Simulation summary

tetragonal Ga2AgAu5 (I4/mcm), copper atom occupying a silver lattice site, 1/4 substitution / r²SCAN+D3(BJ)-ATM / density of states within about 0.4 eV of the Fermi level 0.236 states/eV per atom
hexagonal GaMg3 (P-6m2), neutral hydrogen interstitial, 48-atom simulation cell / r2SCAN (remark: doubtful) / density of states within about 0.4 eV of the Fermi level 0.387 states/eV per atom
monoclinic Cu5Si2S7 (C2) / PBEsol (remark: doubtful: it relaxed to a cell whose proportions differ from the given one's by over 8%) / density of states within about 0.4 eV of the Fermi level 0.406 states/eV per atom
cubic AlMn (Pm-3m), magnesium atom occupying a manganese lattice site, 1/16 substitution / r2SCAN (remark: doubtful) / net spin moment of the cell 48.22 μB
monoclinic AlWO4 (C2/m), lead atom occupying an aluminum lattice site, 1/6 substitution / LDA (remark: doubtful: it includes the strain energy of another functional's geometry) / substitution energy 8.31 eV
AgLa2Si, (010)-oriented film, around 9 Å in thickness, indices relative to the ordered structure's axes / r2SCAN / work function 2.83 eV
monoclinic NiIr2La2 (C2/m), platinum atom occupying an iridium lattice site, 1/12 substitution / PET-OMat-S (machine-learned potential) / substitution energy -0.82 eV
orthorhombic Al2NiIrMo12 (Pmm2), neutral nitrogen interstitial, 32-atom cell, μ_i = μ_i(pure element) / r2SCAN / defect formation energy 0.70 eV
RbBC4N4 (I41/a), neutral Rb vacancy, 40-atom cell, from the pure elements / vdW-DF-cx (remark: doubtful: it includes the strain energy of another functional's geometry) / defect formation energy 7.32 eV
trigonal SnTe2 (P-3m1), neutral tin-on-tellurium antisite, supercell of 27 atoms, under tellurium-rich conditions / r²SCAN+D3(BJ) / defect formation energy 0.84 eV
monoclinic HfAl6MgN8 (C2/m), oxygen atom occupying a nitrogen lattice site (site 2 of 4), 1/16 substitution / SevenNet-l3i5+D3(BJ) (machine-learned potential) / substitution energy -1.46 eV
rhombohedral Al4Ir2Mn(0001) slab (R-3m), 13.4 Å thick / MVS / work function 4.24 eV
tetragonal Pd3IrSc4 (P4/mmm) / HSE06 / density of states within about 0.4 eV of the Fermi level 0.435 states/eV per atom
tetragonal MnLiNaI4 (I-4) / HSE06 / bulk modulus 7 GPa
orthorhombic KIO2F2(1 0 0) slab (Pca21), 12.4 Å thick / vdW-DF (remark: doubtful: it includes the strain energy of another functional's geometry) / surface energy 0.45 J/m²
Y2ScAlN4 (C2/m), Ti substituting for Y, 1 in 8 / r2SCAN / substitution energy -0.13 eV
tetragonal RhLaGeO(1 0 0) slab (P4/nmm), 10.3 Å thick / PBEsol / density of states within about 0.2 eV of the Fermi level 0.282 states/eV per atom
tetragonal ZrYGe(1 0 0) slab (P4/nmm), 12.4 Å thick / vdW-DF-cx (remark: doubtful: it includes the strain energy of another functional's geometry) / surface energy 1.82 J/m²
trigonal InCdRbCl6(11-20) slab (P312), 13.3 Å thick / PBEsol / ionization potential 7.36 eV
CaFeSbO5 (C2/c), Ni substituting for Fe, 1 in 4 / r2SCAN / net spin moment of the cell 2 μB / largest spin moment on one atom 3.837 μB
tetragonal HgMgSi2P4 (I-4), indium atom occupying a magnesium lattice site, 1/8 substitution / r2SCAN (remark: doubtful) / substitution energy 1.90 eV
BiSr2F2, (101)-oriented film, roughly 8 angstroms thick, using the ordered phase's crystallographic axes, outermost fluorine atoms replaced by hydrogen / r2SCAN (remark: doubtful) / work function 2.19 eV
tetragonal CuCo3 (P4/mmm) / PBEsol / elastic constant C12 103.2 GPa / elastic constant C13 182.8 GPa / elastic constant C33 275.3 GPa / elastic constant C44 145.7 GPa / largest spin moment on one atom 1.651 μB / Poisson's ratio (Hill average) 0.311
LaAl2C2 (P-3m1), neutral C interstitial, 30-atom cell / r2SCAN / density of states within about 0.4 eV of the Fermi level 0.192 states/eV per atom